Calculated properties

With HSE06 hybrid DFT, we obtain for W3Mo3Al2 (space group R32) a single-crystal elastic constant C33 of 426.9 GPa, a single-crystal elastic constant C44 of 166.2 GPa, a ν_VRH of 0.263, a polycrystalline longitudinal elastic wave velocity vl of 6.095 km/s, an aggregate shear-wave velocity VS of 3.456 km/s and a Debye temperature from elastic wave velocities of 463.1 K.
With DFT (PBEsol), we obtain for Cs2RbMg3H9 (space group R-3m) a single-crystal elastic constant C33 of 72.95 GPa, a single-crystal elastic constant C44 of 17.02 GPa, a maximum phonon frequency at Γ (simulation cell) of 1277 1/cm, a ΔH_mix relative to CsMgH3 (R-3m) and RbMgH3 (R-3m) of -0.327 meV/atom, a ν_VRH of 0.190 and a polycrystalline longitudinal elastic wave velocity vl of 4.117 km/s.
With r2SCAN meta-GGA, we obtain for GdSeF (space group P4/nmm) a single-crystal elastic constant C33 of 136.9 GPa, a single-crystal elastic constant C44 of 53.04 GPa, a largest local magnetic moment (spin contribution) of 6.973 Bohr magnetons, a ν_VRH of 0.279, a polycrystalline longitudinal elastic wave velocity vl of 4.634 km/s and an aggregate shear-wave velocity VS of 2.567 km/s.
Calculations on WSi2C3 (space group P3m1) with DFT (PBEsol) yield a single-crystal elastic constant C33 of 492.7 GPa, a single-crystal elastic constant C44 of 97.96 GPa, a ν_VRH of 0.257, a polycrystalline longitudinal elastic wave velocity vl of 7.735 km/s, an aggregate shear-wave velocity VS of 4.421 km/s and a Debye temperature from elastic wave velocities of 655.0 K.
With DFT (PBEsol), we obtain for MoNb4N5 (space group P-6m2) a single-crystal elastic constant C33 of 790.8 GPa, a single-crystal elastic constant C44 of 205.8 GPa, a ν_VRH of 0.232, a polycrystalline longitudinal elastic wave velocity vl of 8.730 km/s, an aggregate shear-wave velocity VS of 5.156 km/s and a Debye temperature from elastic wave velocities of 776.6 K.
Calculations on Ru3CuSi2 (space group P4/mmm) with DFT (PBEsol) yield a single-crystal elastic constant C33 of 356.2 GPa, a single-crystal elastic constant C44 of 112.8 GPa, a ħω_p (directional average) of 5.886 eV, a free-carrier plasma energy in the ab plane of 6.709 eV, an ωp ∥ c of 3.731 eV and a product of resistivity and electron mean free path, averaged over directions of 7.774 10⁻¹⁶ Ω m².
Calculations on YAgSi (space group P63mc) with DFT (PBEsol) yield a single-crystal elastic constant C33 of 121.8 GPa, a single-crystal elastic constant C44 of 67.34 GPa, a ħω_p (directional average) of 1.933 eV, a free-carrier plasma energy in the ab plane of 2.167 eV, an ωp ∥ c of 1.349 eV and a product of resistivity and electron mean free path, averaged over directions of 63.84 10⁻¹⁶ Ω m².
With DFT (PBEsol), we obtain for CsAsSTe (space group R3m) a single-crystal elastic constant C33 of 74.46 GPa, a single-crystal elastic constant C44 of 20.66 GPa, a ν_VRH of 0.282, a polycrystalline longitudinal elastic wave velocity vl of 3.453 km/s, an aggregate shear-wave velocity VS of 1.902 km/s and a Debye temperature from elastic wave velocities of 204.4 K.